| formula | space group | system | functional | remark | surface energy [J/m2] |
|---|---|---|---|---|---|
| HfCoSi | Pnma | (001) surface, 10.5 Å film | BEEF-vdW | doubtful: it includes the strain energy of another functional's geometry | 2.8 |
| Sc2Ag3 | I4/mmm | (110) surface, 7.4 Å film | PBEsol | - | 1.3 |
| MgHfAs₂(112̄0) | R3̄m | slab thickness = 5.7 Å | PBEsol | - | 1.4 |
| MgPd₆Zn₅(010) | Cmmm | slab thickness = 6.1 Å | r²SCAN | - | 1.5 |